formula; space group; case; functional; result
Mg3Cd4Se7; R3m; on the lattice of Mg3Zn4Se7; LDA; calculated electronic band gap 1.0 eV
trigonal Ba2PbS3; P-3m1, No. 164; -; HSE; me* 0.37 mₑ